HSE06 on r²SCAN geometries run on InGaZnO4 (amorphous, low density, 5.24 g/cm³), O atom (of a hydroxyl; neighbours Zn at 2.12 Å (which has 4 O), In at 2.29 Å (5 O), In at 2.60 Å (6 O); H at 0.986 Å; 0.99 Å from the defect) at interstitial H (charge +1; as a hydroxyl; nearest metals Zn at 2.6 Å, Zn at 2.6 Å, In at 2.8 Å, In at 2.9 Å and Ga at 3.2 Å) (remark: such values missed their lab check; a learned potential made the glass) finished: C_Q(¹⁷O) = -5.05 MHz, asymmetry parameter η of the electric field gradient tensor = 0.44